Calculated properties

Within HSE06, BaWO$_4$ (barium tungstate) (I4$_1$/amd, tetragonal) is found to have a calculated bandgap energy of 6.09 eV.
RbAg$_2$TiF$_8$ (P$\bar{1}$, triclinic) was studied in HSE06, where its calculated bandgap energy equals 1.11 eV.